DFT results

ordered LaGaTeSe0.5S0.5 (space group #6) | PBEsol | bulk modulus: 57 GPa
Ru2Cu7Al3 (space group P3m1) | PET-MAD-S 1.6 (machine-learned potential) | bulk modulus: 155 GPa
BaCa2Mg2In2 (space group #166) | MACE-MPA-0 (machine-learned potential) | bulk modulus: 25 GPa
Co2Cu2Ag3Al (space group #99) | MACE-MPA-0 (machine-learned potential) | bulk modulus: 118 GPa